DFT results

According to PBEsol+DMFT, rhombohedral ordered Ta₀.₅Nb₀.₅S₂ in R3m has a long-time d-shell moment in the paramagnet (maximum over sites) of 0.124 Bohr magnetons, a largest unscreened (instantaneous) d-shell local moment of 1.660 Bohr magnetons and a quasiparticle mass renormalisation of 1.044. At the PBEsol+DMFT level, tetragonal AlCo₄Fe₂Ge in P4/nmm shows a long-time d-shell moment in the paramagnet (maximum over sites) of 2.576 Bohr magnetons and a largest unscreened (instantaneous) d-shell local moment of 2.769 Bohr magnetons. According to PBEsol+DMFT, rhombohedral SnCuNa₂Cl₆ in R3 (at 1 gigapascals) has a long-time d-shell moment in the paramagnet (maximum over sites) of 0.004 Bohr magnetons, a largest unscreened (instantaneous) d-shell local moment of 0.202 Bohr magnetons and a quasiparticle mass renormalisation of 1.000. According to PBEsol+DMFT, monoclinic Pt₃Fe₅Mn₂ in P2/m (using the Mn₂Fe₅Ni₃ cell parameters) has a long-time d-shell moment in the paramagnet (maximum over sites) of 1.040 Bohr magnetons, a largest unscreened (instantaneous) d-shell local moment of 2.066 Bohr magnetons and a quasiparticle mass renormalisation of 1.788. According to PBEsol+DMFT, B2 MnPd in Pm-3m (-1.2% biaxial strain in the (001) plane) (remark: not the ground state) has a long-time d-shell moment in the paramagnet (maximum over sites) of 3.937 Bohr magnetons and a largest unscreened (instantaneous) d-shell local moment of 4.018 Bohr magnetons. According to PBEsol+DMFT, orthorhombic ordered Cs₀.₅Rb₁.₅MnSb₂ in Amm2 has a long-time d-shell moment in the paramagnet (maximum over sites) of 3.766 Bohr magnetons and a largest unscreened (instantaneous) d-shell local moment of 3.862 Bohr magnetons. According to PBEsol+DMFT, FeAg3F7 in Cmmm (+3.6% shear strain between [100] and [001]) has a long-time d-shell moment in the paramagnet (maximum over sites) of 4.818 Bohr magnetons and a largest unscreened (instantaneous) d-shell local moment of 4.835 Bohr magnetons. At the PBEsol+DMFT level, monoclinic Al₇Ni₂Co₃Pt₂ in P2/m (shear strain of +3% between the [010] and [100] directions) shows a long-time d-shell moment in the paramagnet (maximum over sites) of 0.382 Bohr magnetons, a largest unscreened (instantaneous) d-shell local moment of 1.346 Bohr magnetons and a quasiparticle mass renormalisation of 1.501. According to PBEsol+DMFT, orthorhombic Mn₅Au₆ in Immm (at 8 gigapascals) has a long-time d-shell moment in the paramagnet (maximum over sites) of 3.712 Bohr magnetons and a largest unscreened (instantaneous) d-shell local moment of 3.821 Bohr magnetons. At the PBEsol+DMFT level, 1T-palladium diselenide (+1.2% axial strain in the [0001] direction) shows a long-time d-shell moment in the paramagnet (maximum over sites) of 0.043 Bohr magnetons, a largest unscreened (instantaneous) d-shell local moment of 0.965 Bohr magnetons and a quasiparticle mass renormalisation of 1.035. At the PBEsol+DMFT level, monoclinic Ag₂Mn in C2/m (ε_biax = +0.5% in the (010) plane) shows a long-time d-shell moment in the paramagnet (maximum over sites) of 3.793 Bohr magnetons and a largest unscreened (instantaneous) d-shell local moment of 3.873 Bohr magnetons. At the PBEsol+DMFT level, triclinic BiSn₄Au₂Ni₆Sb in P1 shows a long-time d-shell moment in the paramagnet (maximum over sites) of 0.060 Bohr magnetons, a largest unscreened (instantaneous) d-shell local moment of 0.968 Bohr magnetons and a quasiparticle mass renormalisation of 1.220. At the PBEsol+DMFT level, orthorhombic Sn₄PdRhBa₂ in Amm2 (at 3 gigapascals) shows a long-time d-shell moment in the paramagnet (maximum over sites) of 0.035 Bohr magnetons, a largest unscreened (instantaneous) d-shell local moment of 1.087 Bohr magnetons and a quasiparticle mass renormalisation of 1.020. At the PBEsol+DMFT level, rhombohedral NiRuGe₂Si₂ in R3̄m shows a long-time d-shell moment in the paramagnet (maximum over sites) of 0.079 Bohr magnetons, a largest unscreened (instantaneous) d-shell local moment of 1.393 Bohr magnetons and a quasiparticle mass renormalisation of 1.071. According to PBEsol+DMFT, RuIr4Ni5 in P3m1 has a long-time d-shell moment in the paramagnet (maximum over sites) of 0.367 Bohr magnetons, a largest unscreened (instantaneous) d-shell local moment of 1.567 Bohr magnetons and a quasiparticle mass renormalisation of 1.770. According to PBEsol+DMFT, fct PtCo has a long-time d-shell moment in the paramagnet (maximum over sites) of 1.222 Bohr magnetons, a largest unscreened (instantaneous) d-shell local moment of 1.781 Bohr magnetons and a quasiparticle mass renormalisation of 2.735. At the PBEsol+DMFT level, orthorhombic FeMn₅ in Cmmm shows a long-time d-shell moment in the paramagnet (maximum over sites) of 3.598 Bohr magnetons and a largest unscreened (instantaneous) d-shell local moment of 3.743 Bohr magnetons. According to PBEsol+DMFT, orthorhombic PtCoMnNb in Pmmm has a long-time d-shell moment in the paramagnet (maximum over sites) of 1.722 Bohr magnetons, a largest unscreened (instantaneous) d-shell local moment of 2.536 Bohr magnetons and a quasiparticle mass renormalisation of 3.134. At the PBEsol+DMFT level, trigonal SnVW₂Se₈ in P3m1 shows a long-time d-shell moment in the paramagnet (maximum over sites) of 0.939 Bohr magnetons, a largest unscreened (instantaneous) d-shell local moment of 2.035 Bohr magnetons and a quasiparticle mass renormalisation of 1.588. According to PBEsol+DMFT, tetragonal GaCuPd₂ in P4/mmm has a long-time d-shell moment in the paramagnet (maximum over sites) of 0.000 Bohr magnetons, a largest unscreened (instantaneous) d-shell local moment of 0.689 Bohr magnetons and a quasiparticle mass renormalisation of 1.012. At the PBEsol+DMFT level, monoclinic Pt₅Mn₃ in P2/m shows a long-time d-shell moment in the paramagnet (maximum over sites) of 3.967 Bohr magnetons and a largest unscreened (instantaneous) d-shell local moment of 4.069 Bohr magnetons. At the PBEsol+DMFT level, monoclinic NiPtCo₆ in C2/m (+1.2% axial strain in the [100] direction) shows a long-time d-shell moment in the paramagnet (maximum over sites) of 0.930 Bohr magnetons, a largest unscreened (instantaneous) d-shell local moment of 1.664 Bohr magnetons and a quasiparticle mass renormalisation of 2.381. At the PBEsol+DMFT level, tetragonal FeLuSi in P4/nmm shows a long-time d-shell moment in the paramagnet (maximum over sites) of 0.247 Bohr magnetons, a largest unscreened (instantaneous) d-shell local moment of 1.671 Bohr magnetons and a quasiparticle mass renormalisation of 1.244. At the PBEsol+DMFT level, cubic PtRhScLi in F4̄3m shows a long-time d-shell moment in the paramagnet (maximum over sites) of 0.032 Bohr magnetons, a largest unscreened (instantaneous) d-shell local moment of 1.114 Bohr magnetons and a quasiparticle mass renormalisation of 1.039. According to PBEsol+DMFT, trigonal Ti₃Ta₂C₂N₃ in P3m1 has a long-time d-shell moment in the paramagnet (maximum over sites) of 0.214 Bohr magnetons, a largest unscreened (instantaneous) d-shell local moment of 1.449 Bohr magnetons and a quasiparticle mass renormalisation of 1.161. At the PBEsol+DMFT level, monoclinic Ti₂TaSe₆ in C2/m (using the TaSn₂Se₆ cell parameters) shows a long-time d-shell moment in the paramagnet (maximum over sites) of 0.286 Bohr magnetons, a largest unscreened (instantaneous) d-shell local moment of 1.483 Bohr magnetons and a quasiparticle mass renormalisation of 1.233. According to PBEsol+DMFT, cubic Al₂NiPt in Fm3̄m has a long-time d-shell moment in the paramagnet (maximum over sites) of 0.052 Bohr magnetons, a largest unscreened (instantaneous) d-shell local moment of 0.924 Bohr magnetons and a quasiparticle mass renormalisation of 1.126. According to PBEsol+DMFT, orthorhombic NiAg₂GeSe₄ in Pmn2₁ has a long-time d-shell moment in the paramagnet (maximum over sites) of 0.447 Bohr magnetons, a largest unscreened (instantaneous) d-shell local moment of 1.044 Bohr magnetons and a quasiparticle mass renormalisation of 1.600. According to PBEsol+DMFT, Mn3Cd11 in C2/m has a long-time d-shell moment in the paramagnet (maximum over sites) of 3.420 Bohr magnetons and a largest unscreened (instantaneous) d-shell local moment of 3.535 Bohr magnetons. At the PBEsol+DMFT level, cubic Fe₃Mn in Fm3̄m shows a long-time d-shell moment in the paramagnet (maximum over sites) of 1.895 Bohr magnetons and a largest unscreened (instantaneous) d-shell local moment of 2.662 Bohr magnetons. At the PBEsol+DMFT level, hexagonal GaAgTi in P6₃/mmc shows a long-time d-shell moment in the paramagnet (maximum over sites) of 0.425 Bohr magnetons, a largest unscreened (instantaneous) d-shell local moment of 1.713 Bohr magnetons and a quasiparticle mass renormalisation of 1.355. At the PBEsol+DMFT level, Co5Pt4Ni in P3m1 shows a long-time d-shell moment in the paramagnet (maximum over sites) of 1.496 Bohr magnetons, a largest unscreened (instantaneous) d-shell local moment of 1.867 Bohr magnetons and a quasiparticle mass renormalisation of 2.898.